{"formula": "Ta4Nb2Mo3W3", "sg": "R-3m", "case": "superlattice with a 1 + 1 repeat", "xc": "PBEsol", "heat of formation [eV per atom]": 0.05}